DFT results

DFT (PBEsol) predicts that O sitting interstitially at the (011) twin boundary in TiSi2 (C54 structure) (one solute atom per 1.13 nm², with a the shortest axis and c the longest) (remark: not checked against measurements) has a segregation energy for the energetically preferred site, interstitial solute in bulk TiSi2 as reference (negative = stable segregation) of -0.72 eV.